compound	space group	system	functional	workfunction [eV]
KCuFCl2	I4/mcm	(100) surface, film 10.5 angstroms in thickness	PBEsol	6.49
Pd8SbTe2	-	film, in (100) orientation,, around 7 Å in thickness, indices relative to the ordered structure's axes	MVS	4.64
TiRhCu	I4mm	(110) surface, film 6.7 angstroms in thickness	PBEsol	4.59
HfFeGe	P4/nmm	(001) surface, film 12.4 angstroms in thickness	HSE06	3.77
Pt3Pd2	I4/mmm	(110) surface, film 3.9 angstroms in thickness	rev-vdW-DF2	5.73
Mg2RhSi	P63/mmc	(10-10) surface, 3.6 Å film	LDA	3.06
Sc2Au3In	P-3m1	(10-10) surface, film 8.2 angstroms in thickness	HSE06	3.89
Ru2Si	C2/m	(001) surface, 21.7 Å film	HSE06	4.42
Y2ScRh3	-	film, in (010) orientation,, roughly 14 Å in thickness, corresponding to a {110} face of the cubic parent	HSE06	3.37
Zr2VTe6	-	neutral Te vacancy (next to 1 V and 2 Zr) in a sheet, 27-atom simulation cell	TM	4.80
Pd4Al	P213	(001) surface, film 6.6 angstroms in thickness	MS-B86bl	4.51
Mg4Pt2Ga3	-	film, in (100) orientation,, around 14 Å in thickness, indices relative to the ordered structure's axes, outermost Mg exchanged for Al	HSE06	4.13
Co2PdNi	P-6m2	(11-20) surface, film 6.4 angstroms in thickness	PBEsol	4.62
Pd2AuSi4	R-3m	(10-11) surface, film 10.0 angstroms in thickness	LDA	5.00
ZrPdSb	Pnma	(001) surface, film 4.0 angstroms in thickness	r²SCAN	3.86
GaAlAs2	P-3m1	(11-20) surface, film 7.5 angstroms in thickness	r²SCAN	5.62